Calculated properties

ωB97M(2)//PBE0-D3(BJ) gives the gas-phase reaction Sb(NiPr2)3 → Sb(NHiPr)(NiPr2)2 + propene (remark: not checked against measurements) a heat of reaction at 298 K (ΔH, negative if exothermic) of 47.4 kJ/mol.
PW6B95-D3(BJ)//ωB97X-D3(BJ) gives the gas-phase abstraction pathway from SiH₂(CH₃)₂ + OH to SiH(CH₃)₂ + H₂O a heat of reaction ΔH at 298 K of -100.3 kJ/mol.